Simulation summary

Crystal, Symmetry, Theory, Result
Cu3Si, Pmmn, r²SCAN, Cu 3d partial density of states at the Fermi level per eV per Cu atom 0.097; Si 3p partial density of states at the Fermi level per eV per Si atom 0.41
tetragonal TaNbCrRu, No. 99, r²SCAN, stiffness matrix element C11 451 GPa; stiffness matrix element C12 145 GPa; stiffness matrix element C13 144 GPa; stiffness matrix element C33 457 GPa; stiffness matrix element C44 76.1 GPa; stiffness matrix element C66 82.1 GPa
monoclinic C13H20N2O5, No. 15, r²SCAN + SOC, valence-band spin-splitting energy 0.00 meV; k-linear spin-splitting coefficient of the valence band 0.00 eV Å; conduction-band spin splitting Δ_c 0.00 meV; coefficient α of the linear-in-k spin splitting in the conduction band 0.00 eV Å
Zr3PSe3, P21/m, r²SCAN, ε_2 at 0.5 eV excluding the intraband (Drude) term 19; ε_2 at 0.75 eV excluding the intraband (Drude) term 17; ε_2 at 1 eV excluding the intraband (Drude) term 18; ε_2 at 1.25 eV excluding the intraband (Drude) term 15; ε_2 at 1.5 eV excluding the intraband (Drude) term 12; ε_2 at 2 eV excluding the intraband (Drude) term 11
monoclinic Y6SeS5, No. 12, r²SCAN, ⟨V_Bader⟩(Y) 15.5 Å3; ⟨V_Bader⟩(Se) 30.7 Å3; ⟨V_Bader⟩(S) 27.2 Å3
orthorhombic Cs4Hg2PbSn, No. 38, HSE06, calculated smallest direct gap 0.74 eV; calculated fundamental gap including spin–orbit effects 0.73 eV; calculated min. direct gap (incl. SOC) 0.73 eV
tetragonal Ti5WFe4, No. 123, r²SCAN, density of states at the Fermi level with spin-orbit coupling 0.42 per eV per atom; cohesive energy with SOC 5.06 eV per atom
orthorhombic Mg6In5Bi, No. 71, r²SCAN, volume 23.5 A^3/atom